| crystal | symmetry | system | theory | remark | result |
|---|---|---|---|---|---|
| NbWSe₄ | P-3m1 | Cr substitutional on W, 1 out of 6 | TPSS | - | density of states within about 0.4 eV of the Fermi level 0.408 states/eV per atom |
| A15 V₃Al | - | - | DFT-PBEsol | doubtful | density of states within about 0.4 eV of the Fermi level 1.480 states/eV per atom; spin polarisation near the Fermi level -3.90 % |
| Ti₅VN₆ | C2/m | - | DFT-PBEsol | - | density of states within about 0.4 eV of the Fermi level 0.463 states/eV per atom |
| IrRu₃Rh₆Ni₂Al₁₂ | Fmm2 | - | optB86b-vdW | - | density of states within about 0.4 eV of the Fermi level 0.297 states/eV per atom |
| rocksalt ZrN | - | B substitutional on N, 1 out of 16 | DFT-r2SCAN | - | density of states within about 0.4 eV of the Fermi level 0.312 states/eV per atom |
| NiCu₉ | P-6m2 | Ag substitutional on Cu (site 1 of 5), dopant: Ag, 11.1% | revTPSS | - | density of states within about 0.4 eV of the Fermi level 0.464 states/eV per atom; net spin moment of the cell 0.000 μB; largest spin moment on one atom 0.000 μB |
| LuCu₅ | I-4m2 | -2% biaxial strain in the (001) plane | BLYP | - | density of states within about 0.4 eV of the Fermi level 0.449 states/eV per atom |
| VGe₃ | Pm-3n | Si substitutional on Ge, dopant: Si, 16.7% | DFT-PBE | - | density of states within about 0.4 eV of the Fermi level 0.623 states/eV per atom; spin polarisation near the Fermi level -16.35 %; net spin moment of the cell 3.312 μB; largest spin moment on one atom 1.473 μB |
| NbW₃S₄Se₄ | Pm | - | PBE+rVV10L | - | density of states within about 0.4 eV of the Fermi level 0.252 states/eV per atom |
| TaNbN | P3m1 | neutral interstitial H atom, 27-atom host supercell | DFT-r2SCAN | - | density of states within about 0.4 eV of the Fermi level 0.410 states/eV per atom |
| TaNbWCo₉ | R3m | - | DFT-r2SCAN | - | density of states within about 0.4 eV of the Fermi level 0.828 states/eV per atom |
| Ti₄Ni₄Ge₂PtSi | Pm | - | DFT-PBE | - | density of states within about 0.4 eV of the Fermi level 0.737 states/eV per atom; energy of mixing from Ti2Ni2GeSi and Ti2Ni2GePt in the Pmn21 structure 1.560 meV/atom |